{"formula": "Na2CeO3", "sg": "C2/c", "xc": "DFT-r2SCAN", "calculated energy gap [eV]": 2.64}
{"formula": "ZnAl3", "sg": "Pm-3m", "xc": "DFT-r2SCAN", "E_form [eV per atom]": 0.04}
{"formula": "cubic K2Sn2O3", "xc": "r2SCAN's bands fitted to HSE06's (with spin-orbit coupling)", "Eg of the adopted band structure in HSE06 with spin-orbit interaction [eV]": 1.64}
{"formula": "CaMg4O2(AsO4)2", "sg": "P-1", "case": "no spin", "xc": "r2SCAN+U", "V/N [Å³/atom]": 12.9}
{"formula": "Li4Ca3Ge2N6", "sg": "C2/m", "xc": "DFT-r2SCAN", "net spin moment [μB per atom]": 0.00}
{"formula": "RbUO3", "sg": "Pm-3m", "xc": "r2SCAN+U", "shear modulus of elasticity [GPa]": 75}
{"formula": "TaCoGe", "sg": "Pnma", "xc": "DFT-r2SCAN", "net spin moment [μB per atom]": 0.00}
{"formula": "ordered Zr0.5Ti0.5S3", "sg": "Pm", "xc": "G0W0 from r2SCAN", "G0W0 onset of fast impact ionisation for electrons [eV]": 4.83, "calculated G₀W₀ QP energy gap taken as input to the ionization rates [eV]": 1.59, "G0W0 onset of fast hole-initiated impact ionisation [eV]": 4.0, "G0W0 electron lifetime at 15 eV above the CBM [fs]": 0.52}
{"formula": "AgHg2GaS4", "sg": "I-42m", "xc": "DFT-r2SCAN", "max. principal κL (300 K, BTE, r2SCAN) [W/(m·K)]": 0.42}
{"formula": "Mg3Fe4V6O24", "sg": "P-1", "xc": "r2SCAN+U", "bulk elastic modulus [GPa]": 97}
{"formula": "defect chalcopyrite CdGa2Te4", "xc": "DFT-r2SCAN", "lattice thermal conductivity along the a axis at room temperature from the Boltzmann transport equation with r2SCAN [W/(m·K)]": 3.38, "κL along b at room temperature (r2SCAN, phonon BTE) [W/(m·K)]": 3.38, "κL along c at room temperature (r2SCAN-BTE) [W/(m·K)]": 4.04, "thermal-conductivity-weighted median phonon mean free path at room temperature from r2SCAN BTE calculations [nm]": 92.2, "direction-averaged phonon thermal conductivity of the isotopically pure crystal at room temperature from the Boltzmann transport equation with r2SCAN [W/(m·K)]": 3.66, "four-phonon (4ph) share of scattering among the phonons responsible for heat transport at room temperature from the Peierls–Boltzmann equation in r2SCAN [%]": 9.7}
{"formula": "Ba3Lu2O6", "sg": "I4/mmm", "xc": "DFT-PBEsol", "bulk elastic modulus [GPa]": 97}
{"formula": "ZnPtO3", "sg": "R-3", "xc": "r2SCAN+rVV10", "shear modulus of elasticity [GPa]": 45, "Young modulus [GPa]": 124}
{"formula": "Na2PbBr4", "sg": "Cmmm", "xc": "HSEsol", "calculated energy gap [eV]": 3.95}
{"formula": "NiRh2S4", "sg": "Fd-3m", "xc": "DFT-r2SCAN", "maximum local magnetic moment [μB]": 0.54, "saturation magnetization [T]": 0.00, "absolute spin polarisation at the Fermi level [%]": 0.00, "E(lowest non-FM order) − E(FM) [meV per magnetic atom]": -5}
{"formula": "Ba2Zr7O16", "sg": "R-3", "xc": "DD-r2SCANH with spin-orbit coupling", "calculated energy gap [eV]": 6.21}
{"formula": "Cs2LiTbCl6", "sg": "Fm-3m", "xc": "HSE06, without spin-orbit coupling", "remark": "4f levels left out", "calculated photodiode band gap [eV]": 6.39}
{"formula": "Sc2TaCo3", "sg": "Cmmm", "xc": "G0W0 from r2SCAN", "G0W0 electron lifetime at 2 eV [fs]": 8.5, "inelastic mean free path of electrons at 2 eV from one-shot GW [nm]": 1.9, "inelastic mean free path of electrons at 5 eV from one-shot GW [nm]": 0.6, "τh at 2 eV (G₀W₀) [fs]": 9.9, "hot-hole inelastic mean free path λh at 2 eV from one-shot GW [nm]": 1.4}
{"formula": "Ga2Te5", "sg": "C2/m", "xc": "derived from a calculation of effective masses (r2SCAN on HSE06+D3's structure, without spin-orbit coupling)", "ratio of maximum to minimum in-plane electron effective mass in r2SCAN": 9.29, "r2SCAN-calculated electron mass m*e in the lightest direction of the layer plane [m0]": 0.32}
{"formula": "ordered Ba0.25Sr0.75O", "sg": "Cmmm", "xc": "DFT-r2SCAN", "shear modulus of elasticity [GPa]": 52, "Young modulus [GPa]": 130}
{"formula": "Zn3Al2O6", "sg": "R3m", "xc": "DFT-r2SCAN", "lattice thermal conductivity along the a axis at room temperature from the Boltzmann transport equation with r2SCAN [W/(m·K)]": 16.10, "κL along b at room temperature (r2SCAN, phonon BTE) [W/(m·K)]": 16.10, "κL along c at room temperature (r2SCAN-BTE) [W/(m·K)]": 8.91, "thermal-conductivity-weighted median phonon mean free path at room temperature from r2SCAN BTE calculations [nm]": 28.4, "direction-averaged phonon thermal conductivity of the isotopically pure crystal at room temperature from the Boltzmann transport equation with r2SCAN [W/(m·K)]": 14.30, "four-phonon (4ph) share of scattering among the phonons responsible for heat transport at room temperature from the Peierls–Boltzmann equation in r2SCAN [%]": 6.7}
{"formula": "InAlTe3", "sg": "Cc", "xc": "PBEsol, with HSE06's band energies", "hole transport lifetime τtr [fs]": 14, "hole mobility μh along the most favorable axis, calculated with full matrix elements [cm² V⁻¹ s⁻¹]": 81, "absolute value of the Seebeck coefficient S at p = 10¹⁸ cm⁻³ (p-type, same model) [μV/K]": 460, "hole density-of-states effective mass (HSE06 bands) [m0]": 0.99, "electron mobility weighted by the density-of-states effective mass to the power 3/2 [cm² V⁻¹ s⁻¹]": 53, "weighted hole mobility μ(m*_DOS/me)^(3/2) [cm² V⁻¹ s⁻¹]": 41}
{"formula": "CuInGeSe4", "sg": "I-4", "xc": "DD-r2SCANH with spin-orbit coupling", "DD-r2SCANH minimum direct gap minus fundamental gap [eV]": 0.00}
{"formula": "Gd2W4O15", "sg": "P21/c", "xc": "r2SCAN+U+rVV10", "E_form [eV per atom]": -2.61}